First-principles data

Crystal; Theory; Remark; Reaction energy for separately adsorbed reactants and products [eV]
reaction MoCl* + H* → Mo* + HCl* on Mo/N-terminated β-Mo2N(001); r2SCAN+rVV10//rev-vdW-DF2; this method puts whole depositions too far uphill; 2.64